## hexagonal GaTaTi2C2 (space group P63/mmc, #194)
r2SCAN results
band centre from the Fermi level (filled shells, Ga 4p): -2.58 eV
electrons per atom (filled shells, C 2p): 3.3
band centre from the Fermi level (filled shells, C 2p): -4.26 eV

## monoclinic Bi2La6Sb3Se (space group C2/m, #12)
r2SCAN+rVV10 results
band centre from the Fermi level (filled shells, Se 4p): -3.98 eV